Computed values

compound; symmetry; functional; bulk modulus K [GPa]
Cd2BO3F; R-3c, no. 167; HSE06 hybrid DFT; 69